Simulation summary

| crystal | symmetry | functional | density of states N(E) averaged over approximately E$_F$ ± 0.2 eV [states/eV per atom] | spin polarization near the Fermi level [%] | maximum site-projected spin moment [μ_B] |
|---|---|---|---|---|---|
| hexagonal LaRu$_3$Pb$_2$ | P6/mmm | DFT-r2SCAN | 0.849 | -31.53 | 0.589 |